DFT results

rev-vdW-DF2 predicts that the reaction CuO(iPr-amd)* → CuO* + iPr-amd* on Cu(111) (iPr-amd: N,N'-diisopropylacetamidinate) (remark: this method missed its lab check; the saddle has no imaginary mode on a rigid slab) has an activation barrier from the adsorbed reactant of 0.88 eV.

ωB97M-V with measured sublimation enthalpies gives the reaction Pt(CH3)2(cod)(g) + 45/2 O3(g) → Pt(s) + 10 CO2(g) + 13/2 H2(g) + 45/2 O2(g) + 5/2 H2O(g) (cod: 1,5-cyclooctadiene) (remark: this method missed its lab check) a reaction enthalpy at 298 K of -90.08 eV.